Simulation summary

compound & space group & functional & result \\
\hline
Sr$_2$YCu$_2$CoO$_7$ & Ima2 & r2SCAN+U & electric field gradient V$_{zz}$ at Sr -4.38 ×10²¹ V/m²; strontium electric field gradient (EFG) asymmetry parameter 0.35; magnitude of e²qQ/h at the Sr site 32.3 MHz; highest ν$_{NQR}$(Sr) 5.33 MHz; electric field gradient V$_{zz}$ at Y -2.85 ×10²¹ V/m²; yttrium electric field gradient (EFG) asymmetry parameter 0.04 \\
Sr$_6$Sb$_2$ON & Fm$\bar{3}$m & r2SCAN+rVV10 & bulk modulus B 52 GPa \\
BaSrSi2 & Pmc21 & DFT-r2SCAN & wavelength of the dip in reflectivity 540 nm; reflectance at the dip minimum 32 % \\
SrLa$_2$YRu & P4/mmm & DFT-r2SCAN & ε′(633 nm) 0.72; Im(ε) at 633 nm 13 \\
Li$_2$CeP$_2$ & P$\bar{3}$m1 & r2SCAN+SOC & spin splitting of the valence band 0.00 meV; valence-band spin-splitting coefficient α 0.00 eV Å; spin splitting of the conduction band 0.00 meV; spin-splitting coefficient α for conduction electrons 0.00 eV Å \\
Ba3Rh4Zn2 & C2/m & DFT-r2SCAN & 44 component of the elastic stiffness tensor in Voigt notation 17.3 GPa; 55 component of the elastic stiffness tensor in Voigt notation 18.6 GPa; 66 component of the elastic stiffness tensor in Voigt notation 13.4 GPa; 15 component of the elastic stiffness tensor in Voigt notation -8.1 GPa; 25 component of the elastic stiffness tensor in Voigt notation 9.3 GPa; 35 component of the elastic stiffness tensor in Voigt notation 5.6 GPa \\
C$_{14}$H$_{28}$N$_4$O$_{18}$S$_2$V$_2$ & P$\bar{1}$ & r2SCAN+rVV10 & bulk modulus B 24 GPa \\
Cs$_2$AcScSe$_4$ & P2/m & r2SCAN+rVV10 & DOS effective mass m$_d$* of the conduction band 0.91 mₑ; effective density of states in the conduction band at 300 K 2.2e+19 cm⁻³; energy separation to the next conduction band 0.04 eV; effective mass of a hole (m*$_h$) 0.82 mₑ; density of states effective mass of holes 1.0 mₑ; valence band effective density of states N$_v$ at 300 K 2.6e+19 cm⁻³ \\